Calculated properties

1. Ba2SnGe [Amm2, orthorhombic], +2.25% (001) biaxial strain: HSEsol calculated band gap Eg 0.0 eV
2. Ag4Al3 [Immm, orthorhombic], -2% (001) biaxial strain: PET-MAD-S 1.6 (machine-learned potential) (remark: without LO-TO splitting) ω_max(Γ) 282 cm^-1